Compound & Symmetry & Case & Functional & Result \\
\hline
Zn5MgO6 & P-3m1 & at 3 GPa & GGA-PBEsol & lowest optical phonon at the zone centre (negative if imaginary) 68.64 cm⁻¹; mean electronic relative permittivity 4.923; long-wavelength refractive index (mean over directions) 2.219; birefringence (extraordinary less ordinary index) -0.024 \\
RuC4O4 & Ibam & - & r2SCAN+rVV10 & lowest optical phonon at the zone centre (negative if imaginary) 44.05 cm⁻¹ \\